transition-state theory on optB88-vdW//r²SCAN+rVV10 (no better than guessing on published processes) predicts that the initial uptake of bis(cyclopentadienyl)ruthenium with no inhibitor on bare Ru(0001) versus 4H-SiC(0001), with one H on each top Si atom (p_precursor = 10 Pa) (remark: r2SCAN+rVV10 missed its lab check on sticking probabilities; first steps on ideal surfaces, not a film's selectivity; this approach missed its lab check on selectivity; uptake on H-terminated SiC may be too high; uptake on Ru(0001) may be too high) has a log10 of the uptake rate on Ru(0001) over that on H-terminated SiC (150 °C) of 33.0, a log10 of the uptake rate on Ru(0001) over that on H-terminated SiC (250 °C) of 27.3 and a log10 of the uptake rate on Ru(0001) over that on H-terminated SiC (350 °C) of 23.4.